formula	symmetry	case	method	result
Pa₂O₄S	R3̄m, No. 166	-	r²SCAN	theoretical density 9.65 g/cc; energy relative to competing phases -12 meV/atom; E_coh per atom 7.31 eV atom⁻¹
ordered Na₀.₅Li₀.₅BaF₃	P4/mmm, No. 123	-	r²SCAN	theoretical density 5.07 g/cc; E_coh per atom 4.89 eV atom⁻¹
NiFeO₂(OH)₂	Fdd2, No. 43	-	r²SCAN	theoretical density 4.83 g/cc; E_coh per atom 4.40 eV atom⁻¹; N(EF) 0.048 per eV per atom
L12 Ni₃Pd	-	-	r²SCAN	theoretical density 9.99 g/cc; energy relative to competing phases 43 meV/atom; E_coh per atom 4.48 eV atom⁻¹; N(EF) 1.24 per eV per atom
K4NaAs2	R-3m	-	r2SCAN+rVV10	theoretical density 2.38 g/cc; energy relative to competing phases 44 meV/atom; E_coh per atom 2.04 eV atom⁻¹
CsSnBSe3	Pm	-	r2SCAN+rVV10	theoretical density 4.02 g/cc; E_coh per atom 3.73 eV atom⁻¹
IrSeI	Pnma, No. 62	ISPIN = 1	optB86b-vdW	theoretical density 8.80 g/cc
Cu2Pd5O8	Immm	-	r²SCAN	theoretical density 6.47 g/cc; energy relative to competing phases 48 meV/atom; E_coh per atom 3.98 eV atom⁻¹; N(EF) 0.48 per eV per atom